SiO2 in Cmcm, +1% biaxial strain in the (100) plane, other dimensions held by r²SCAN => calculated band gap 6.15 eV; vs measured: unstrained SiO2 (amorphous, fused silica): band gap = 9.0 eV (298 K)
CrN in I4/mmm by WC => maximum local spin moment 2.049 Bohr magnetons; vs measured: CrN (phase not stated): ordered moment = 2.36 μB (for Cr, 4.2 K, low-temperature distorted phase, neutron diffraction)